According to r²SCAN+rVV10, (La, Ta) co-doped monoclinic HfO2 (P21/c) with 6.25% La and 6.25% Ta on the cation sites (on a (001) polar-phase template at 0% epitaxial strain, in its own energetically favored orientation, one Hf28La2Ta2O64 quasirandom configuration) has a V per cation of 34.62 Å³ and a half the trace of the in-plane stress tensor (tensile positive) of -0.9 GPa.